First-principles data

| formula | space group | theory | remark | formation enthalpy [eV atom⁻¹] |
|---|---|---|---|---|
| TiSiSb | #129 | GGA-PBEsol | - | -0.57 |
| Al3As3Si3Se2S | #157 | PET-OMat-S+D3(BJ) (machine-learned potential) | - | -0.39 |
| ordered ZrTe2Se0.5S0.5 | #6 | rVV10 | - | -0.82 |
| MgSc2Au | #123 | SCAN+rVV10 | - | -0.60 |
| ordered Ga1.5Al0.5O3 | #148 | r2SCAN+D3(BJ) | - | -2.38 |
| LaAu5 | P6/mmm | vdW-DF3-opt1 | - | -0.46 |
| ordered ZnSn0.5Si0.5Sb0.5P1.5 | #1 | r²SCAN | - | -0.22 |
| Sc3Cu2Al | #123 | PET-OMat-S (machine-learned potential) | - | -0.34 |
| HgZnSe2 | P3m1 | GGA-PBEsol | - | -0.40 |
| Y3IrNi2 | #123 | r²SCAN | - | -0.52 |
| KIrO2 | #194 | MS2 | doubtful: it includes the strain energy of another functional's geometry | -0.91 |
| ordered SrPdAuSi0.5Ge1.5 | #5 | r²SCAN | - | -0.63 |
| ordered ZnS0.6Se0.2Te0.2 | #160 | r²SCAN | - | -0.83 |
| CdNbPt2 | #123 | optB88-vdW | - | -0.58 |
| BaSr2Mg2As4 | #12 | rev-vdW-DF2 | - | -0.98 |
| LiAg3TiSe4 | #215 | r²SCAN | - | -0.72 |
| ZnCd3SSe2Te | Cm | r²SCAN | - | -0.72 |
| TiPdCuIn | #216 | GGA-PBEsol | - | -0.39 |
| WMo3S6Te2 | P3m1 | r²SCAN | doubtful: it includes the strain energy of another functional's geometry | -0.71 |
| BGa3P3Sb | P3m1 | PBEsol+D3(BJ) | doubtful: it includes the strain energy of another functional's geometry | 0.01 |
| TiSn | #191 | WC | doubtful: it includes the strain energy of another functional's geometry | -0.29 |
| Ni5InP | #123 | HSE | doubtful: it includes the strain energy of another functional's geometry | -0.37 |
| WTi4C5 | #87 | SCAN | doubtful: it includes the strain energy of another functional's geometry | -0.85 |
| Sr2HfS4 | #55 | GGA-PBEsol | - | -1.95 |